Simulation summary

Task: estimate the PET-MAD-S 1.6+D3(BJ) (machine-learned potential) result for Ti₂Pt₂InSb (I4̄2d, No. 122).
Answer: isotropic shear modulus μ (Hill approximation) 52.85 GPa, Hill Young's modulus E_H 140.4 GPa, C11 196.6 GPa, C12 107.9 GPa, C13 105.7 GPa and C33 193.1 GPa

Q: What does PBEsol give for AuCu2In (I-4m2)?
A: The C44 is 45.95 GPa, the polarization-averaged intraband plasma energy is 7.921 eV, the ħω_p,ab is 8.037 eV, the ω_p ∥ c is 7.682 eV, the directionally averaged resistivity–mean free path product is 8.958 10⁻¹⁶ Ω m² and the ρλ figure of merit for basal-plane transport is 8.830 10⁻¹⁶ Ω m².

Task: estimate the HSE06 result for LaYAgZn (F-43m).
Answer: volume 26 A^3/atom

Task: estimate the TM result for MgZrCuAg (F-43m) (on the lattice of MgZrAuAg).
Answer: theoretical E_gap 0.0 eV